DFT results

| compound | space group | case | method | result |
|---|---|---|---|---|
| monoclinic GeSi4C5 | #8 | at 8 GPa | DFT-PBE | maximum first-shell Si–neighbour separation r_max 1.888 Å; ΔV/V -3.540 % |
| monoclinic ZrTiV2Co4Si4 | #6 | -2% biaxial strain in the (001) plane | DFT-PBE | maximum first-shell Si–neighbour separation r_max 2.670 Å; (001) out-of-plane strain 1.674 % |
| Ge2Si5C | Pmm2 | - | DFT-PBEsol | maximum first-shell Si–neighbour separation r_max 2.419 Å |
| orthorhombic TiVSi4 | #22 | +2% biaxial strain in the (100) plane | DFT (r2SCAN) | maximum first-shell Si–neighbour separation r_max 2.814 Å; (100) out-of-plane strain -0.634 % |
| orthorhombic TiTaSi4 | #38 | +0.75% biaxial strain in the (001) plane | DFT-PBEsol | maximum first-shell Si–neighbour separation r_max 2.769 Å; (001) out-of-plane strain -0.731 % |
| orthorhombic ZrTiSi2 | #31 | -0.5% biaxial strain in the (001) plane | DFT-PBE | maximum first-shell Si–neighbour separation r_max 2.945 Å; (001) out-of-plane strain 0.259 % |
| orthorhombic GeSi7 | #38 | at 6 GPa | DFT-PBEsol | maximum first-shell Si–neighbour separation r_max 2.343 Å; ΔV/V -5.664 % |
| monoclinic MgZnSi2O6 | #8 | -1% uniaxial strain along [010] | DFT-PBEsol | maximum first-shell Si–neighbour separation r_max 1.695 Å; mean transverse strain ε_trans 0.316 % |
| MnP-type NiSi | #62 | at 15 GPa | DFT-PBEsol | maximum first-shell Si–neighbour separation r_max 2.597 Å; ΔV/V -6.837 % |
| monoclinic MoCrSi2 | #4 | -0.8% biaxial strain in the (001) plane | DFT-PBEsol | maximum first-shell Si–neighbour separation r_max 3.050 Å; (001) out-of-plane strain 0.581 % |
| orthorhombic TiNiSi | #62 | -0.5% biaxial strain in the (010) plane | DFT-PBEsol | maximum first-shell Si–neighbour separation r_max 2.609 Å; (010) out-of-plane strain 0.469 % |
| Ge5Si3 | Cm | +3% uniaxial strain along [100] | DFT-PBEsol | maximum first-shell Si–neighbour separation r_max 2.454 Å; mean transverse strain ε_trans -0.497 % |